First-principles data

Crystal, Space group, Method, Alloy formation enthalpy from the I4̄m2 parent compounds LaSi₂NbO₈ and LaGe₂NbO₈ [meV per atom]
LaSiGeNbO₈, I4̄m2, BLYP, 11.90